1. W(CO)6 on the chlorinated rutile TiO2(110) surface carrying 2.6 terminal and 2.6 bridging Cl atoms per nm², non-dissociative adsorption, θ = 0.87 nm⁻²: rev-vdW-DF2//r2SCAN+rVV10 (remark: not checked against measurements; depends on the slab's thickness) adsorption energy (negative if bound) -0.69 eV
2. HNMe2 adsorbed on Si(100)-(2×1), with one NH2 and one H on each dimer, and every NH2 on the same side of the row, non-dissociative adsorption, θ = 0.85 nm⁻²: r2SCAN+rVV10 shortest hydrogen bond (N-H···N, from the surface's H to the acceptor) 1.97 Å
3. wurtzite AlN co-doped with Li (4.17% of cation sites) and Ti (8.33% of cation sites), σ = 0, single SQS configuration, Al42Ti4Li2N48: r²SCAN longitudinal sound speed along c at open circuit 10.36 km/s
4. gas-phase ion-pair formation e⁻ + Zn(NEtMe) → Zn⁺ + NEtMe⁻ + e⁻: ωB97M-V//ωB97X-D3(BJ) (remark: not checked against measurements) thermochemical threshold energy at 0 K 9.21 eV
5. wurtzite AlN with Y on 41.7% of the cation sites, stress-free, one quasi-random Al28Y20N48 cell: PBEsol static permittivity perpendicular to c (at fixed strain) 11.53, static permittivity along c (at fixed strain) 15.23
6. reaction Mo(acac)* + O* → Mo* + CH3C(O)2CHC(CH3)O* on Mo(321), acac: acetylacetonate: RPBE//rev-vdW-DF2 (remark: this method puts whole depositions too far uphill) reaction energy (each species adsorbed separately) 0.83 eV
7. Al-doped HfO2/SiO2 on Si(001), Si atom (bonded to 4 O at 1.57 to 1.69 Å; 1.2 Å into the amorphous SiO2 from the SiO2/HfO2 interface nearest the channel's lower face) in a stack: HSE06 ΔSCF (remark: atoms' shifts narrowly missed their lab check; one small model of the interface; the frozen core made Si's shifts 12% too large in test molecules; includes this model's interface dipole) core-level Si 2p binding-energy shift (relative to the mean line inside the Si) 3.93 eV
8. gaseous AlMe3(thf), name: trimethyl(tetrahydrofuran)aluminium: ωB97M-V without VV10//ωB97X-D3(BJ) (remark: not checked against measurements) mean static electronic polarizability 17.3 Å³
9. Si3N4 on Si(001), Si atom (bonded to 1 H at 1.70 Å and 4 Si at 2.34 to 2.51 Å; bonded to the added H; 9.1 Å into the Si from the interface) at interstitial H (charge -1; 8.1 Å into the Si from the interface) in a stack: HSE06 (remark: one small model of the interface) intrinsic-atomic-orbital (IAO) charge of Si (ground state) 0.08 e
10. the reaction 5 Al(C2H5)3(g) + 4 Ti(CH3)Cl3(g) → TiAl(s) + 4 Al(C2H5)2(CH3)(g) + 3 TiCl4(g) + 7/2 C2H4(g) + 7/2 C2H6(g): optB88-vdW//rev-vdW-DF2 (remark: this method missed its lab check, putting depositions too far uphill) electronic reaction energy -0.11 eV, reaction free energy with each gas at 1 bar (200 °C) -3.22 eV, reaction free energy with each gas at 1 bar (300 °C) -3.84 eV, reaction free energy with each gas at 1 bar (400 °C) -4.44 eV
11. aqueous [Bi(H2PO4)(H2O)7]²⁺, square antiprismatic, singlet, ligand bound by 1 phosphoryl O, protonated at phosphoryl O ×2; ligand, in any protonation state: phosphate: ωB97M-V/SMD//B3LYP-D4 with no outer waters intrinsic atomic orbital charge on Bi 1.83 e, intrinsic atomic orbital charge on the H2PO4 ligand -0.66 e, mean intrinsic atomic orbital charge per water ligand 0.12 e, intrinsic atomic orbital charge on the most positive H 0.441 e
12. amorphous Si3N4 with 4.3 NH2 and 4.3 NH per nm², reaction [CH3O3S]* + HfCl4 → Cl* + [CH3O3S]HfCl3 at a full inhibitor layer of methanesulfonic acid (bound by MeSO3H + NH2* → CH3SO3* + NH3; 3.4 per nm²), 1.16 nm² cell, gas at 10 Pa: transition-state theory on ωB97M-V//r2SCAN+rVV10 (remark: not checked against measurements; from a constrained structure, not a true saddle; its edge-sharing tetrahedra may be unusually reactive; one patch of a glass that a learned potential made; the slab has a lower form; with estimated vibrations) log10 of the net rate per site in s⁻¹, ignoring competing reactions (150 °C) -10.2, log10 of the net rate per site in s⁻¹, ignoring competing reactions (250 °C) -5.7, log10 of the net rate per site in s⁻¹, ignoring competing reactions (350 °C) -3.3